Calculated properties

crystal, space group, theory, remark, mixing enthalpy with respect to R-3c PbZrO3 and R-3c PbHfO3 [meV atom⁻¹]
rhombohedral lead hafnium zirconium oxide (Pb2HfZrO6), R-3, MACE-MPA-0 (machine-learned potential), doubtful: the cell and its end members may not have kept one structure, 0.493